Calculated properties

ordered MgAl0.5In1.5O4 [R-3m] | DFT-PBEsol | minimum optical phonon frequency ω_min at the Γ point (imaginary modes negative): 84.75 cm-1 | direction-averaged optical dielectric constant: 3.856 | directionally averaged long-wavelength refractive index: 1.964 | ne − no: -0.014
CsO4I [F-43m] | DFT (LDA) | minimum optical phonon frequency ω_min at the Γ point (imaginary modes negative): -82.24 cm-1
SrCuPb [P6_3/mmc] | DFT-HSE06 (remark: doubtful: it relaxed to a cell whose proportions differ from the given one's by over 8%) | minimum optical phonon frequency ω_min at the Γ point (imaginary modes negative): 42.01 cm-1
In2PSb [I-42d] | DFT-r2SCAN | minimum optical phonon frequency ω_min at the Γ point (imaginary modes negative): 50.50 cm-1 | isotropic average of the lattice thermal conductivity tensor at 300 K: 14.11 W m-1 K-1 | in-plane (⊥ c) lattice thermal conductivity at 300 K: 14.25 W m-1 K-1 | κL along the c axis at 300 K: 13.83 W m-1 K-1 | orientation-averaged phonon thermal conductivity at 300 K for isotopically pure material: 14.18 W m-1 K-1
GaCl [C2/m], +1.2% shear strain between [100] and [010] | MACE-MPA-0+D3(BJ) (machine-learned potential) (remark: doubtful: it relaxed to a cell whose proportions differ from the given one's by over 8%) | minimum optical phonon frequency ω_min at the Γ point (imaginary modes negative): 74.77 cm-1
CaOBr [C2/m] | rVV10 | minimum optical phonon frequency ω_min at the Γ point (imaginary modes negative): 60.62 cm-1
In3Al4P4As3 [R3m], at 1 GPa | DFT-PBEsol | minimum optical phonon frequency ω_min at the Γ point (imaginary modes negative): 31.88 cm-1
Cd2InPN4 [Pmn21] | DFT-PBEsol | minimum optical phonon frequency ω_min at the Γ point (imaginary modes negative): 71.71 cm-1